formula, case, theory, remark, quadrupole coupling C_Q of ¹⁷O [MHz]
amorphous InGaZnO4 cooled from the melt at 270 K/ps, "O atom (bonded to 4 In; 2.48 Å from the defect) at interstitial H (charge -1; as H on metal; nearest metals In at 1.8 Å, In at 1.9 Å, In at 2.6 Å, Zn at 3.2 Å and In at 3.6 Å)", HSE06 on r2SCAN geometries, "such values missed their lab check; a learned potential made the glass; usually not the lowest form at this charge; the sign means little, as η is near 1", -2.68